Relaxed structures from a DFT study of these cases:
- a 2-atom Fe cluster on Rh(111)
- a single Fe adatom on Rh(111)
- a 3-atom Fe cluster on Rh(111)
- a 4-atom Fe cluster on Rh(111)
- a 5-atom Fe cluster on Rh(111)
- a 6-atom Fe cluster on Rh(111)

They can include metastable forms and reference structures, such as a clean host or a free molecule. Learned potentials proposed many of the starting structures, and made any amorphous part.

A slab (Fe4Rh64, net moment 12.9 μB), relaxed in PBEsol with the first 32 atoms held:
68
Lattice="10.692 0 0 5.346 9.2596 0 0 0 25.047" pbc="T T F"
Rh 1.336 0.772 1.996
Rh 4.01 0.772 1.996
Rh 6.682 0.772 1.996
Rh 9.356 0.772 1.996
Rh 2.673 3.087 1.996
Rh 5.346 3.087 1.996
Rh 8.019 3.087 1.996
Rh 10.692 3.087 1.996
Rh 4.01 5.401 1.996
Rh 6.682 5.401 1.996
Rh 9.356 5.401 1.996
Rh 12.028 5.401 1.996
Rh 5.346 7.716 1.996
Rh 8.019 7.716 1.996
Rh 10.692 7.716 1.996
Rh 13.365 7.716 1.996
Rh 2.673 1.543 4.178
Rh 5.346 1.543 4.178
Rh 8.019 1.543 4.178
Rh 10.692 1.543 4.178
Rh 4.01 3.858 4.178
Rh 6.682 3.858 4.178
Rh 9.356 3.858 4.178
Rh 12.028 3.858 4.178
Rh 5.346 6.173 4.178
Rh 8.019 6.173 4.178
Rh 10.692 6.173 4.178
Rh 13.365 6.173 4.178
Rh 6.682 8.488 4.178
Rh 9.356 8.488 4.178
Rh 12.028 8.488 4.178
Rh 14.702 8.488 4.178
Rh 0 0 6.321
Rh 1.338 2.319 6.324
Rh 4.005 2.312 6.331
Rh 6.687 2.312 6.331
Rh 9.355 2.319 6.324
Rh 5.346 4.635 6.331
Rh 8.024 4.633 6.327
Rh 10.692 4.635 6.329
Rh 13.361 4.632 6.327
Rh 4.007 6.942 6.324
Rh 6.686 6.942 6.324
Rh 9.36 6.942 6.329
Rh 12.025 6.942 6.329
Rh 8.023 9.259 6.324
Rh 10.692 9.254 6.328
Rh 13.362 9.258 6.324
Rh 1.336 0.771 8.475
Rh 4.006 0.782 8.482
Rh 6.687 0.782 8.482
Rh 9.357 0.771 8.475
Rh 10.693 3.038 8.506
Rh 2.68 3.078 8.482
Rh 5.346 3.087 8.473
Rh 8.013 3.078 8.482
Rh 4.021 5.4 8.482
Rh 6.672 5.4 8.482
Rh 9.309 5.375 8.517
Rh 12.076 5.375 8.517
Rh 5.346 7.718 8.474
Rh 7.978 7.741 8.506
Rh 13.407 7.74 8.506
Rh 10.693 7.771 8.517
Fe 10.692 4.68 10.403
Fe 9.399 6.919 10.403
Fe 11.985 6.919 10.405
Fe 10.691 6.172 12.106

A slab (Fe4Rh64, net moment 14.9 μB), relaxed in r2SCAN+rVV10 with the first 32 atoms held:
68
Lattice="10.7147 0 0 5.3573 9.2792 0 0 0 25.1" pbc="T T F"
Rh 1.339 0.774 2
Rh 4.019 0.774 2
Rh 6.696 0.774 2
Rh 9.376 0.774 2
Rh 2.679 3.093 2
Rh 5.357 3.093 2
Rh 8.036 3.093 2
Rh 10.715 3.093 2
Rh 4.019 5.412 2
Rh 6.696 5.412 2
Rh 9.376 5.412 2
Rh 12.054 5.412 2
Rh 5.357 7.732 2
Rh 8.036 7.732 2
Rh 10.715 7.732 2
Rh 13.393 7.732 2
Rh 2.679 1.546 4.187
Rh 5.357 1.546 4.187
Rh 8.036 1.546 4.187
Rh 10.715 1.546 4.187
Rh 4.019 3.866 4.187
Rh 6.696 3.866 4.187
Rh 9.376 3.866 4.187
Rh 12.054 3.866 4.187
Rh 5.357 6.186 4.187
Rh 8.036 6.186 4.187
Rh 10.715 6.186 4.187
Rh 13.393 6.186 4.187
Rh 6.696 8.506 4.187
Rh 9.376 8.506 4.187
Rh 12.054 8.506 4.187
Rh 14.733 8.506 4.187
Rh 2.68 0.002 6.333
Rh 5.353 0.004 6.347
Rh 8.034 0 6.348
Rh 1.342 2.319 6.333
Rh 6.692 2.314 6.341
Rh 9.386 2.312 6.348
Rh 2.68 4.634 6.347
Rh 5.35 4.638 6.341
Rh 8.035 4.639 6.343
Rh 10.72 4.636 6.343
Rh 4.017 6.957 6.348
Rh 6.695 6.973 6.348
Rh 9.376 6.966 6.343
Rh 16.066 9.276 6.332
Rh 4.007 2.313 6.351
Rh 12.053 6.959 6.358
Rh 1.328 0.767 8.494
Rh 6.705 0.77 8.515
Rh 5.412 3.124 8.535
Rh 8.035 3.096 8.51
Rh 4.02 5.421 8.515
Rh 6.699 5.411 8.51
Rh 9.375 5.413 8.508
Rh 12.047 5.425 8.514
Rh 10.722 7.72 8.514
Rh 13.389 7.73 8.514
Rh 4.065 0.732 8.587
Rh 9.325 0.795 8.551
Rh 10.667 3.128 8.558
Rh 2.667 3.154 8.587
Rh 5.351 7.678 8.551
Rh 8.043 7.674 8.557
Fe 0.007 0.004 10.428
Fe 11.981 2.233 10.448
Fe 4.031 2.328 10.384
Fe 7.925 9.259 10.448

A slab (Fe4Rh64, net moment 16 μB), relaxed in RPBE with the first 32 atoms held:
68
Lattice="10.9002 0 0 5.4501 9.4399 0 0 0 25.5347" pbc="T T F"
Rh 1.362 0.787 2.035
Rh 4.088 0.787 2.035
Rh 6.812 0.787 2.035
Rh 9.538 0.787 2.035
Rh 2.725 3.147 2.035
Rh 5.45 3.147 2.035
Rh 8.175 3.147 2.035
Rh 10.9 3.147 2.035
Rh 4.088 5.506 2.035
Rh 6.812 5.506 2.035
Rh 9.538 5.506 2.035
Rh 12.262 5.506 2.035
Rh 5.45 7.866 2.035
Rh 8.175 7.866 2.035
Rh 10.9 7.866 2.035
Rh 13.625 7.866 2.035
Rh 2.725 1.573 4.259
Rh 5.45 1.573 4.259
Rh 8.175 1.573 4.259
Rh 10.9 1.573 4.259
Rh 4.088 3.933 4.259
Rh 6.812 3.933 4.259
Rh 9.538 3.933 4.259
Rh 12.262 3.933 4.259
Rh 5.45 6.293 4.259
Rh 8.175 6.293 4.259
Rh 10.9 6.293 4.259
Rh 13.625 6.293 4.259
Rh 6.812 8.653 4.259
Rh 9.538 8.653 4.259
Rh 12.262 8.653 4.259
Rh 14.988 8.653 4.259
Rh 2.726 0.002 6.437
Rh 5.444 0.005 6.449
Rh 8.176 0.003 6.449
Rh 1.365 2.359 6.437
Rh 6.808 2.357 6.446
Rh 2.727 4.712 6.448
Rh 5.446 4.717 6.446
Rh 8.174 4.719 6.444
Rh 10.904 4.714 6.448
Rh 4.091 7.079 6.449
Rh 9.534 7.086 6.448
Rh 16.348 9.438 6.434
Rh 4.081 2.356 6.453
Rh 9.549 2.353 6.456
Rh 6.812 7.093 6.456
Rh 12.263 7.08 6.452
Rh 1.357 0.783 8.611
Rh 6.822 0.783 8.645
Rh 8.176 3.15 8.642
Rh 4.089 5.517 8.644
Rh 6.817 5.505 8.642
Rh 9.54 5.508 8.637
Rh 12.258 5.523 8.642
Rh 10.912 7.854 8.642
Rh 13.62 7.863 8.646
Rh 4.135 0.744 8.71
Rh 9.487 0.803 8.69
Rh 2.711 3.209 8.71
Rh 5.499 3.175 8.686
Rh 10.864 3.178 8.707
Rh 5.439 7.814 8.69
Rh 8.185 7.819 8.707
Fe 0.036 0.021 10.565
Fe 2.628 0.064 10.634
Fe 1.369 2.246 10.634
Fe 4.06 2.345 10.553

A slab (Fe4Rh64, net moment 15.8 μB), relaxed in r2SCAN+rVV10 with the first 32 atoms held:
68
Lattice="10.7147 0 0 5.3573 9.2792 0 0 0 25.1" pbc="T T F"
Rh 1.339 0.774 2
Rh 4.019 0.774 2
Rh 6.696 0.774 2
Rh 9.376 0.774 2
Rh 2.679 3.093 2
Rh 5.357 3.093 2
Rh 8.036 3.093 2
Rh 10.715 3.093 2
Rh 4.019 5.412 2
Rh 6.696 5.412 2
Rh 9.376 5.412 2
Rh 12.054 5.412 2
Rh 5.357 7.732 2
Rh 8.036 7.732 2
Rh 10.715 7.732 2
Rh 13.393 7.732 2
Rh 2.679 1.546 4.187
Rh 5.357 1.546 4.187
Rh 8.036 1.546 4.187
Rh 10.715 1.546 4.187
Rh 4.019 3.866 4.187
Rh 6.696 3.866 4.187
Rh 9.376 3.866 4.187
Rh 12.054 3.866 4.187
Rh 5.357 6.186 4.187
Rh 8.036 6.186 4.187
Rh 10.715 6.186 4.187
Rh 13.393 6.186 4.187
Rh 6.696 8.506 4.187
Rh 9.376 8.506 4.187
Rh 12.054 8.506 4.187
Rh 14.733 8.506 4.187
Rh 0 0 6.341
Rh 5.357 0.001 6.34
Rh 9.375 2.323 6.343
Rh 12.054 2.323 6.343
Rh 2.68 4.639 6.339
Rh 8.035 4.639 6.339
Rh 10.715 4.645 6.345
Rh 6.7 6.957 6.343
Rh 9.38 6.957 6.345
Rh 12.049 6.957 6.345
Rh 14.73 6.957 6.343
Rh 8.039 9.277 6.343
Rh 13.39 9.277 6.343
Rh 4.014 2.317 6.353
Rh 6.701 2.317 6.353
Rh 5.357 4.644 6.353
Rh 1.34 0.773 8.504
Rh 4.016 0.78 8.51
Rh 6.699 0.78 8.51
Rh 9.375 0.774 8.504
Rh 10.715 3.046 8.534
Rh 2.683 3.088 8.51
Rh 5.357 3.093 8.507
Rh 8.031 3.088 8.51
Rh 4.025 5.411 8.51
Rh 6.69 5.411 8.51
Rh 9.331 5.387 8.536
Rh 12.098 5.387 8.536
Rh 5.357 7.732 8.504
Rh 7.996 7.756 8.534
Rh 10.715 7.783 8.536
Rh 13.434 7.756 8.534
Fe 10.715 4.706 10.461
Fe 9.433 6.926 10.461
Fe 11.996 6.926 10.461
Fe 10.715 6.186 12.272

A slab (Fe4Rh64, net moment 13.5 μB), relaxed in RPBE with the first 32 atoms held:
68
Lattice="10.9002 0 0 5.4501 9.4399 0 0 0 25.5347" pbc="T T F"
Rh 1.362 0.787 2.035
Rh 4.088 0.787 2.035
Rh 6.812 0.787 2.035
Rh 9.538 0.787 2.035
Rh 2.725 3.147 2.035
Rh 5.45 3.147 2.035
Rh 8.175 3.147 2.035
Rh 10.9 3.147 2.035
Rh 4.088 5.506 2.035
Rh 6.812 5.506 2.035
Rh 9.538 5.506 2.035
Rh 12.262 5.506 2.035
Rh 5.45 7.866 2.035
Rh 8.175 7.866 2.035
Rh 10.9 7.866 2.035
Rh 13.625 7.866 2.035
Rh 2.725 1.573 4.259
Rh 5.45 1.573 4.259
Rh 8.175 1.573 4.259
Rh 10.9 1.573 4.259
Rh 4.088 3.933 4.259
Rh 6.812 3.933 4.259
Rh 9.538 3.933 4.259
Rh 12.262 3.933 4.259
Rh 5.45 6.293 4.259
Rh 8.175 6.293 4.259
Rh 10.9 6.293 4.259
Rh 13.625 6.293 4.259
Rh 6.812 8.653 4.259
Rh 9.538 8.653 4.259
Rh 12.262 8.653 4.259
Rh 14.988 8.653 4.259
Rh 0 0 6.439
Rh 6.817 2.357 6.45
Rh 9.537 2.365 6.442
Rh 12.263 2.365 6.442
Rh 8.18 4.723 6.444
Rh 10.9 4.725 6.449
Rh 13.62 4.723 6.444
Rh 6.817 7.077 6.442
Rh 9.542 7.077 6.448
Rh 12.258 7.077 6.449
Rh 14.984 7.077 6.442
Rh 8.179 9.437 6.442
Rh 10.9 9.434 6.444
Rh 13.621 9.438 6.442
Rh 4.083 2.357 6.45
Rh 5.45 4.725 6.45
Rh 1.361 0.786 8.635
Rh 4.083 0.796 8.642
Rh 6.817 0.796 8.642
Rh 9.539 0.786 8.635
Rh 2.731 3.138 8.642
Rh 5.45 3.147 8.634
Rh 8.169 3.138 8.642
Rh 4.098 5.505 8.642
Rh 6.803 5.505 8.642
Rh 5.45 7.868 8.635
Rh 10.9 3.101 8.673
Rh 9.491 5.479 8.688
Rh 12.31 5.479 8.688
Rh 8.135 7.889 8.673
Rh 10.9 7.921 8.688
Rh 13.665 7.889 8.673
Fe 10.9 4.786 10.636
Fe 9.594 7.047 10.636
Fe 12.206 7.047 10.636
Fe 10.9 6.294 12.436

A slab (Fe5Rh64, net moment 9.7 μB), relaxed in PBEsol with the first 32 atoms held:
69
Lattice="10.692 0 0 5.346 9.2596 0 0 0 25.047" pbc="T T F"
Rh 1.336 0.772 1.996
Rh 4.01 0.772 1.996
Rh 6.682 0.772 1.996
Rh 9.356 0.772 1.996
Rh 2.673 3.087 1.996
Rh 5.346 3.087 1.996
Rh 8.019 3.087 1.996
Rh 10.692 3.087 1.996
Rh 4.01 5.401 1.996
Rh 6.682 5.401 1.996
Rh 9.356 5.401 1.996
Rh 12.028 5.401 1.996
Rh 5.346 7.716 1.996
Rh 8.019 7.716 1.996
Rh 10.692 7.716 1.996
Rh 13.365 7.716 1.996
Rh 2.673 1.543 4.178
Rh 5.346 1.543 4.178
Rh 8.019 1.543 4.178
Rh 10.692 1.543 4.178
Rh 4.01 3.858 4.178
Rh 6.682 3.858 4.178
Rh 9.356 3.858 4.178
Rh 12.028 3.858 4.178
Rh 5.346 6.173 4.178
Rh 8.019 6.173 4.178
Rh 10.692 6.173 4.178
Rh 13.365 6.173 4.178
Rh 6.682 8.488 4.178
Rh 9.356 8.488 4.178
Rh 12.028 8.488 4.178
Rh 14.702 8.488 4.178
Rh 0.003 0.004 6.33
Rh 8.017 0.002 6.33
Rh 1.338 2.312 6.336
Rh 4.009 2.317 6.312
Rh 6.678 2.31 6.343
Rh 9.361 2.317 6.333
Rh 5.35 4.625 6.335
Rh 8.022 4.635 6.334
Rh 10.694 4.633 6.34
Rh 13.358 4.625 6.332
Rh 4.01 6.944 6.331
Rh 6.688 6.944 6.329
Rh 9.356 6.949 6.345
Rh 12.022 6.94 6.331
Rh 8.02 9.256 6.318
Rh 10.693 9.255 6.314
Rh 4.011 0.782 8.426
Rh 1.296 0.734 8.535
Rh 6.72 0.788 8.534
Rh 9.346 0.771 8.485
Rh 2.691 3.139 8.524
Rh 5.37 3.107 8.537
Rh 8.021 3.089 8.488
Rh 10.662 3.101 8.535
Rh 4.013 5.414 8.482
Rh 6.672 5.394 8.489
Rh 9.352 5.36 8.546
Rh 12.036 5.405 8.498
Rh 5.323 7.705 8.478
Rh 7.949 7.707 8.54
Rh 10.761 7.712 8.533
Rh 13.383 7.713 8.482
Fe 9.355 7.023 10.311
Fe 5.233 0.051 10.403
Fe 3.948 2.197 10.448
Fe 1.448 2.256 10.381
Fe 2.806 0.083 10.458

A slab (Fe5Rh64, net moment 16.8 μB), relaxed in PBEsol with the first 32 atoms held:
69
Lattice="10.692 0 0 5.346 9.2596 0 0 0 25.047" pbc="T T F"
Rh 1.336 0.772 1.996
Rh 4.01 0.772 1.996
Rh 6.682 0.772 1.996
Rh 9.356 0.772 1.996
Rh 2.673 3.087 1.996
Rh 5.346 3.087 1.996
Rh 8.019 3.087 1.996
Rh 10.692 3.087 1.996
Rh 4.01 5.401 1.996
Rh 6.682 5.401 1.996
Rh 9.356 5.401 1.996
Rh 12.028 5.401 1.996
Rh 5.346 7.716 1.996
Rh 8.019 7.716 1.996
Rh 10.692 7.716 1.996
Rh 13.365 7.716 1.996
Rh 2.673 1.543 4.178
Rh 5.346 1.543 4.178
Rh 8.019 1.543 4.178
Rh 10.692 1.543 4.178
Rh 4.01 3.858 4.178
Rh 6.682 3.858 4.178
Rh 9.356 3.858 4.178
Rh 12.028 3.858 4.178
Rh 5.346 6.173 4.178
Rh 8.019 6.173 4.178
Rh 10.692 6.173 4.178
Rh 13.365 6.173 4.178
Rh 6.682 8.488 4.178
Rh 9.356 8.488 4.178
Rh 12.028 8.488 4.178
Rh 14.702 8.488 4.178
Rh 0 0.001 6.329
Rh 2.673 0.002 6.329
Rh 5.347 0.001 6.33
Rh 1.34 2.318 6.338
Rh 4.007 2.318 6.339
Rh 6.685 2.307 6.326
Rh 9.353 2.307 6.325
Rh 5.352 4.626 6.313
Rh 8.02 4.636 6.336
Rh 10.687 4.626 6.313
Rh 13.365 4.635 6.314
Rh 6.678 6.941 6.336
Rh 9.361 6.941 6.336
Rh 12.035 6.951 6.322
Rh 14.696 6.951 6.322
Rh 13.365 9.254 6.337
Rh 4.045 5.379 8.449
Rh 11.995 5.378 8.449
Rh 1.337 0.762 8.486
Rh 4.01 0.762 8.486
Rh 6.679 0.783 8.483
Rh 9.36 0.784 8.483
Rh 5.356 3.072 8.518
Rh 8.02 3.085 8.477
Rh 10.683 3.071 8.519
Rh 6.695 5.394 8.498
Rh 9.345 5.395 8.498
Rh 5.372 7.734 8.517
Rh 8.02 7.714 8.48
Rh 10.666 7.734 8.518
Rh 2.674 3.049 8.612
Rh 13.366 7.757 8.567
Fe 3.979 4.072 10.45
Fe 12.055 4.066 10.447
Fe 3.977 6.746 10.405
Fe 12.055 6.75 10.402
Fe 13.362 5.424 11.823

A slab (Fe5Rh64, net moment 16 μB), relaxed in PBEsol with the first 32 atoms held:
69
Lattice="10.692 0 0 5.346 9.2596 0 0 0 25.047" pbc="T T F"
Rh 1.336 0.772 1.996
Rh 4.01 0.772 1.996
Rh 6.682 0.772 1.996
Rh 9.356 0.772 1.996
Rh 2.673 3.087 1.996
Rh 5.346 3.087 1.996
Rh 8.019 3.087 1.996
Rh 10.692 3.087 1.996
Rh 4.01 5.401 1.996
Rh 6.682 5.401 1.996
Rh 9.356 5.401 1.996
Rh 12.028 5.401 1.996
Rh 5.346 7.716 1.996
Rh 8.019 7.716 1.996
Rh 10.692 7.716 1.996
Rh 13.365 7.716 1.996
Rh 2.673 1.543 4.178
Rh 5.346 1.543 4.178
Rh 8.019 1.543 4.178
Rh 10.692 1.543 4.178
Rh 4.01 3.858 4.178
Rh 6.682 3.858 4.178
Rh 9.356 3.858 4.178
Rh 12.028 3.858 4.178
Rh 5.346 6.173 4.178
Rh 8.019 6.173 4.178
Rh 10.692 6.173 4.178
Rh 13.365 6.173 4.178
Rh 6.682 8.488 4.178
Rh 9.356 8.488 4.178
Rh 12.028 8.488 4.178
Rh 14.702 8.488 4.178
Rh 5.351 -0.001 6.331
Rh 8.019 0.007 6.338
Rh 10.688 -0.001 6.331
Rh 1.336 2.312 6.321
Rh 4.011 2.312 6.321
Rh 6.681 2.313 6.316
Rh 9.358 2.313 6.316
Rh 5.357 4.635 6.332
Rh 8.019 4.635 6.324
Rh 10.682 4.635 6.333
Rh 13.365 4.635 6.325
Rh 6.681 6.939 6.339
Rh 9.358 6.939 6.339
Rh 12.031 6.952 6.334
Rh 14.7 6.953 6.333
Rh 8.019 9.254 6.335
Rh 8.019 3.073 8.428
Rh 6.63 0.749 8.532
Rh 9.409 0.748 8.53
Rh 1.35 0.769 8.483
Rh 3.997 0.769 8.483
Rh 2.673 3.088 8.474
Rh 5.277 3.115 8.485
Rh 10.761 3.115 8.487
Rh 4.004 5.415 8.481
Rh 12.035 5.415 8.481
Rh 5.356 7.707 8.488
Rh 8.019 7.717 8.488
Rh 10.682 7.707 8.488
Rh 13.365 7.708 8.538
Rh 6.664 5.41 8.556
Rh 9.375 5.41 8.556
Fe 6.631 2.415 10.373
Fe 9.409 2.411 10.374
Fe 8.02 0.266 10.478
Fe 8.023 4.423 10.454
Fe 8.019 2.047 12.083

A slab (Fe5Rh64, net moment 18.7 μB), relaxed in r2SCAN+rVV10 with the first 32 atoms held:
69
Lattice="10.7147 0 0 5.3573 9.2792 0 0 0 25.1" pbc="T T F"
Rh 1.339 0.774 2
Rh 4.019 0.774 2
Rh 6.696 0.774 2
Rh 9.376 0.774 2
Rh 2.679 3.093 2
Rh 5.357 3.093 2
Rh 8.036 3.093 2
Rh 10.715 3.093 2
Rh 4.019 5.412 2
Rh 6.696 5.412 2
Rh 9.376 5.412 2
Rh 12.054 5.412 2
Rh 5.357 7.732 2
Rh 8.036 7.732 2
Rh 10.715 7.732 2
Rh 13.393 7.732 2
Rh 2.679 1.546 4.187
Rh 5.357 1.546 4.187
Rh 8.036 1.546 4.187
Rh 10.715 1.546 4.187
Rh 4.019 3.866 4.187
Rh 6.696 3.866 4.187
Rh 9.376 3.866 4.187
Rh 12.054 3.866 4.187
Rh 5.357 6.186 4.187
Rh 8.036 6.186 4.187
Rh 10.715 6.186 4.187
Rh 13.393 6.186 4.187
Rh 6.696 8.506 4.187
Rh 9.376 8.506 4.187
Rh 12.054 8.506 4.187
Rh 14.733 8.506 4.187
Rh 0.008 0.004 6.347
Rh 2.683 0.003 6.337
Rh 8.035 -0.001 6.349
Rh 4.016 2.322 6.329
Rh 6.687 2.314 6.343
Rh 9.379 2.316 6.34
Rh 8.034 4.644 6.34
Rh 10.724 4.644 6.337
Rh 6.704 6.964 6.348
Rh 10.715 9.276 6.329
Rh 1.347 2.316 6.35
Rh 5.357 4.638 6.351
Rh 13.388 4.636 6.353
Rh 4.02 6.96 6.358
Rh 9.376 6.968 6.351
Rh 12.047 6.956 6.354
Rh 4.031 0.782 8.51
Rh 9.37 0.771 8.515
Rh 8.034 3.091 8.51
Rh 10.663 3.115 8.534
Rh 4.024 5.426 8.516
Rh 6.692 5.408 8.516
Rh 9.369 5.357 8.534
Rh 12.057 5.415 8.523
Rh 5.342 7.723 8.513
Rh 13.409 7.73 8.515
Rh 1.293 0.739 8.597
Rh 6.751 0.794 8.555
Rh 5.403 3.126 8.562
Rh 2.687 3.151 8.583
Rh 7.984 7.71 8.596
Rh 10.769 7.713 8.585
Fe 12.034 2.341 10.394
Fe 9.383 6.926 10.393
Fe 2.808 0.072 10.51
Fe 5.363 0.076 10.461
Fe 4.075 2.305 10.463

A slab (Fe5Rh64, net moment 2 μB), relaxed in RPBE with the first 32 atoms held:
69
Lattice="10.9002 0 0 5.4501 9.4399 0 0 0 25.5347" pbc="T T F"
Rh 1.362 0.787 2.035
Rh 4.088 0.787 2.035
Rh 6.812 0.787 2.035
Rh 9.538 0.787 2.035
Rh 2.725 3.147 2.035
Rh 5.45 3.147 2.035
Rh 8.175 3.147 2.035
Rh 10.9 3.147 2.035
Rh 4.088 5.506 2.035
Rh 6.812 5.506 2.035
Rh 9.538 5.506 2.035
Rh 12.262 5.506 2.035
Rh 5.45 7.866 2.035
Rh 8.175 7.866 2.035
Rh 10.9 7.866 2.035
Rh 13.625 7.866 2.035
Rh 2.725 1.573 4.259
Rh 5.45 1.573 4.259
Rh 8.175 1.573 4.259
Rh 10.9 1.573 4.259
Rh 4.088 3.933 4.259
Rh 6.812 3.933 4.259
Rh 9.538 3.933 4.259
Rh 12.262 3.933 4.259
Rh 5.45 6.293 4.259
Rh 8.175 6.293 4.259
Rh 10.9 6.293 4.259
Rh 13.625 6.293 4.259
Rh 6.812 8.653 4.259
Rh 9.538 8.653 4.259
Rh 12.262 8.653 4.259
Rh 14.988 8.653 4.259
Rh 0.006 0.005 6.448
Rh 2.724 0 6.444
Rh 8.174 0.003 6.449
Rh 4.082 2.361 6.438
Rh 9.544 2.36 6.448
Rh 8.179 4.725 6.449
Rh 4.088 7.08 6.449
Rh 6.82 7.083 6.448
Rh 10.898 9.436 6.436
Rh 1.368 2.356 6.461
Rh 6.805 2.356 6.46
Rh 5.452 4.716 6.45
Rh 10.907 4.723 6.452
Rh 13.617 4.714 6.45
Rh 9.537 7.086 6.46
Rh 12.254 7.076 6.451
Rh 4.098 0.787 8.608
Rh 9.528 0.784 8.645
Rh 8.179 3.148 8.647
Rh 4.095 5.524 8.642
Rh 6.806 5.499 8.646
Rh 5.429 7.854 8.639
Rh 13.645 7.864 8.641
Rh 1.314 0.739 8.726
Rh 6.856 0.806 8.697
Rh 2.753 3.213 8.711
Rh 5.49 3.172 8.705
Rh 10.857 3.167 8.704
Rh 9.534 5.461 8.703
Rh 12.272 5.511 8.657
Rh 8.111 7.848 8.724
Rh 10.972 7.858 8.709
Fe 1.379 2.363 10.528
Fe 9.551 7.112 10.527
Fe 5.368 0.061 10.634
Fe 4.095 2.259 10.636
Fe 2.873 0.09 10.666

A slab (Fe5Rh64, net moment 16.9 μB), relaxed in r2SCAN+rVV10 with the first 32 atoms held:
69
Lattice="10.7147 0 0 5.3573 9.2792 0 0 0 25.1" pbc="T T F"
Rh 1.339 0.774 2
Rh 4.019 0.774 2
Rh 6.696 0.774 2
Rh 9.376 0.774 2
Rh 2.679 3.093 2
Rh 5.357 3.093 2
Rh 8.036 3.093 2
Rh 10.715 3.093 2
Rh 4.019 5.412 2
Rh 6.696 5.412 2
Rh 9.376 5.412 2
Rh 12.054 5.412 2
Rh 5.357 7.732 2
Rh 8.036 7.732 2
Rh 10.715 7.732 2
Rh 13.393 7.732 2
Rh 2.679 1.546 4.187
Rh 5.357 1.546 4.187
Rh 8.036 1.546 4.187
Rh 10.715 1.546 4.187
Rh 4.019 3.866 4.187
Rh 6.696 3.866 4.187
Rh 9.376 3.866 4.187
Rh 12.054 3.866 4.187
Rh 5.357 6.186 4.187
Rh 8.036 6.186 4.187
Rh 10.715 6.186 4.187
Rh 13.393 6.186 4.187
Rh 6.696 8.506 4.187
Rh 9.376 8.506 4.187
Rh 12.054 8.506 4.187
Rh 14.733 8.506 4.187
Rh 2.679 0.006 6.348
Rh 5.36 0.003 6.343
Rh 10.712 0.003 6.343
Rh 6.701 2.308 6.338
Rh 9.37 2.309 6.339
Rh 5.362 4.635 6.329
Rh 10.709 4.635 6.329
Rh 13.393 4.648 6.33
Rh 6.69 6.953 6.348
Rh 9.381 6.953 6.348
Rh 12.061 6.967 6.334
Rh 14.726 6.967 6.334
Rh 4.017 2.327 6.35
Rh 12.055 2.327 6.35
Rh 8.036 4.642 6.356
Rh 13.393 9.274 6.352
Rh 1.338 0.768 8.514
Rh 4.02 0.768 8.514
Rh 6.692 0.779 8.513
Rh 9.38 0.779 8.513
Rh 5.378 3.074 8.544
Rh 8.035 3.086 8.505
Rh 10.696 3.074 8.543
Rh 4.054 5.389 8.486
Rh 6.709 5.407 8.523
Rh 9.362 5.407 8.523
Rh 12.015 5.389 8.488
Rh 8.036 7.732 8.507
Rh 5.395 7.756 8.542
Rh 10.678 7.756 8.542
Rh 2.679 3.056 8.648
Rh 13.393 7.769 8.604
Fe 4.011 4.056 10.492
Fe 12.07 4.061 10.495
Fe 4.01 6.787 10.452
Fe 12.064 6.782 10.453
Fe 13.393 5.432 11.938

A slab (Fe5Rh64, net moment 17.6 μB), relaxed in RPBE with the first 32 atoms held:
69
Lattice="10.9002 0 0 5.4501 9.4399 0 0 0 25.5347" pbc="T T F"
Rh 1.362 0.787 2.035
Rh 4.088 0.787 2.035
Rh 6.812 0.787 2.035
Rh 9.538 0.787 2.035
Rh 2.725 3.147 2.035
Rh 5.45 3.147 2.035
Rh 8.175 3.147 2.035
Rh 10.9 3.147 2.035
Rh 4.088 5.506 2.035
Rh 6.812 5.506 2.035
Rh 9.538 5.506 2.035
Rh 12.262 5.506 2.035
Rh 5.45 7.866 2.035
Rh 8.175 7.866 2.035
Rh 10.9 7.866 2.035
Rh 13.625 7.866 2.035
Rh 2.725 1.573 4.259
Rh 5.45 1.573 4.259
Rh 8.175 1.573 4.259
Rh 10.9 1.573 4.259
Rh 4.088 3.933 4.259
Rh 6.812 3.933 4.259
Rh 9.538 3.933 4.259
Rh 12.262 3.933 4.259
Rh 5.45 6.293 4.259
Rh 8.175 6.293 4.259
Rh 10.9 6.293 4.259
Rh 13.625 6.293 4.259
Rh 6.812 8.653 4.259
Rh 9.538 8.653 4.259
Rh 12.262 8.653 4.259
Rh 14.988 8.653 4.259
Rh 2.725 0.002 6.446
Rh 5.451 0 6.446
Rh 10.899 0 6.447
Rh 6.814 2.35 6.443
Rh 9.536 2.35 6.443
Rh 5.454 4.716 6.433
Rh 10.896 4.716 6.432
Rh 13.625 4.727 6.435
Rh 12.27 7.085 6.442
Rh 14.98 7.085 6.443
Rh 1.367 2.365 6.458
Rh 4.083 2.365 6.459
Rh 8.175 4.724 6.454
Rh 6.807 7.075 6.452
Rh 9.544 7.075 6.452
Rh 13.625 9.431 6.457
Rh 1.362 0.777 8.647
Rh 4.088 0.777 8.647
Rh 6.808 0.796 8.643
Rh 9.542 0.796 8.643
Rh 8.175 3.142 8.637
Rh 4.128 5.483 8.624
Rh 12.224 5.483 8.624
Rh 8.175 7.864 8.64
Rh 5.462 3.129 8.683
Rh 10.888 3.129 8.683
Rh 6.827 5.499 8.657
Rh 9.524 5.499 8.657
Rh 5.479 7.886 8.682
Rh 10.871 7.886 8.682
Rh 2.725 3.107 8.797
Rh 13.625 7.907 8.751
Fe 4.062 6.879 10.623
Fe 12.284 6.88 10.622
Fe 4.061 4.15 10.666
Fe 12.286 4.148 10.666
Fe 13.624 5.53 12.115
